Computed values

1. SrCaNF (R3m, no. 160): r2SCAN largest shear thickness coupling k2 3.7 %, largest clamped film e31f 0.63 C/m², largest harvesting figure 2.3 GPa